r2SCAN gives Ti5NbFe4 [P4/mmm, tetragonal] a reflectance at 450 nm of 57 %, a reflectance at 550 nm of 59 %, a reflectance at 633 nm of 58 % and a reflectance at 650 nm of 58 %.

r2SCAN predicts that La5Si4 [P41212] has a bare plasma frequency ω_pl of 1.15 eV, a r.m.s. Fermi speed of 1.46 ×10⁵ m/s, a ρ_0 × λ of 59.0 ×10⁻¹⁶ Ω m², a minimum plasma frequency of 1.12 eV, a largest principal plasma frequency of 1.22 eV and a product of bulk resistivity and mean free path (ρ_0λ) along the optimal axis of 54.2 ×10⁻¹⁶ Ω m².

r2SCAN gives ScRuIn5 [P4/mmm] a stiffness coefficient c11 of 141 GPa, a stiffness coefficient c12 of 41.4 GPa, a stiffness coefficient c13 of 64.9 GPa, a stiffness coefficient c33 of 121 GPa, a stiffness coefficient c44 of 42.5 GPa and a stiffness coefficient c66 of 29.9 GPa.

r2SCAN gives CaLaMg2Ni [P4/mmm, tetragonal] (remark: metallic, and in good metals electrons carry most of the heat) a B/G ratio of 1.71, a longitudinal sound velocity v_L of 4.54 km/s, a sound velocity v_T (shear mode) of 2.60 km/s, an average sound speed v_avg of 2.89 km/s, a Debye temperature θ_D of 286 K and a lower limit of lattice thermal conductivity of 0.60 W/m·K.

r2SCAN gives Fe2P3Se [Pm, monoclinic] a stiffness coefficient c44 of 105 GPa, a stiffness coefficient c55 of 172 GPa, a stiffness coefficient c66 of 171 GPa, a stiffness coefficient c15 of -9.1 GPa, a stiffness coefficient c25 of -3.6 GPa and a stiffness coefficient c35 of -6.3 GPa.

r2SCAN gives V5W11 [P4/mmm, tetragonal] an ε_1 at 633 nm of -1.2 and an optical dielectric constant (imaginary part, 633 nm) of 25.

r²SCAN+U+rVV10 gives YMnCl6 [C2, monoclinic] an electron effective mass m* of 3.20 m₀.

r2SCAN predicts that FeNiRh2 [I-4m2, tetragonal] has an ε_1 at 633 nm of -16 and an optical dielectric constant (imaginary part, 633 nm) of 41.

r2SCAN predicts that LaPdAl5 [P4/mmm] has a volume-normalized absorption cross section of a small nanosphere in water (400–700 nm) of 12 μm²/μm³ and a volume-normalized absorption cross section of a small nanosphere in water (700–1350 nm) of 5.3 μm²/μm³.

r2SCAN predicts that ZrTi2Ta [P4/mmm, tetragonal] has an ε_1 at 633 nm of -2.4 and an optical dielectric constant (imaginary part, 633 nm) of 14.

r²SCAN+rVV10 predicts that RbTmZnTe3 [Cmcm, orthorhombic] has an electron DOS effective mass of 0.82 m₀, a 300 K effective density of conduction-band states N_C of 1.8e+19 per cm³, a CB1–CB2 separation of 0.31 eV, an effective mass of holes of 0.43 m₀, a hole DOS effective mass of 0.70 m₀ and a hole effective density of states (Nv) at 300 K of 1.5e+19 per cm³.

r²SCAN+rVV10 predicts that FeV5Te12 [P2_1/m, monoclinic] has a size of the spin moment per iron atom with spin-orbit interaction included of 2.48 μ_B, a size of the spin moment per vanadium atom with spin-orbit interaction included of 1.64 μ_B, a size of the spin moment per tellurium atom with spin-orbit interaction included of 0.13 μ_B and a total spin moment M_spin with spin–orbit coupling (SOC) of 9.33 μB per formula unit.